Simulation summary

| Formula | Space group | Method | Magnetic moment per atom [Bohr magnetons per atom] |
|---|---|---|---|
| Ag₂CrS₂F | P3̄m1 | r2SCAN | 0.00 |
| GdCu₃(OH)₆Cl₃ | P3̄m1 | r2SCAN+U | 0.00 |
| RbGd₂F₇ | Cmmm | r2SCAN | 0.00 |
| Sc₃AgGa | Cmcm | r2SCAN | 0.30 |
| MnCr₂IrO₈ | Cmmm | r2SCAN+U | 0.50 |
| La₂FeCoSi₂ | P4̄m2 | r2SCAN | 0.05 |
| Ca₂YWO₆ | P2₁/c | r2SCAN+U | 0.10 |
| Ag₂Cr₂VS₆ | C2/m | r2SCAN | 0.64 |
| FrTi₂Cl₇ | P2₁/m | r2SCAN+U+rVV10 | 0.00 |
| Y2NiRh4As3 | P-4m2 | r2SCAN | 0.07 |
| Ba₂AmSnO₆ | Fm3̄m | r2SCAN | 0.50 |
| Ti₁₂PtIn₃ | P4/mmm | r2SCAN | 1.04 |
| Fr2ZnF5 | P4/mmm | r2SCAN | 0.00 |
| Fr₂VOF₄·H₂O | C2/c | r2SCAN+U | 0.09 |
| CrFe3Rh4 | P4/mmm | r2SCAN | 1.68 |
| CrO(PO₄) | Cc | r2SCAN+U | 0.00 |
| Ta₂Mn₃Fe | P6₃/mmc | r2SCAN | 0.00 |
| Ba₃Pu₂O₇ | C2/m | r2SCAN+U | 0.00 |
| RbLiNbBr₆ | P3̄1c | r2SCAN+rVV10 | 0.11 |
| PbGd₂Si₂S₈ | Cc | r2SCAN | 0.00 |
| Cu₃GeBr₂F₆ | C2/m | r2SCAN | 0.08 |
| Ti₄NiIr₃ | I4/mmm | r2SCAN | 0.00 |
| Mn3O2F4 | C2 | r2SCAN+U | 1.44 |
| CoU₂F₁₀·8H₂O | P2₁/c | r2SCAN+U+rVV10 | 0.08 |